Compound	Symmetry	Functional	Average Ti-site bond length (4 nearest neighbors) [Å]
W₃TiN₄	No. 6	r²SCAN	2.028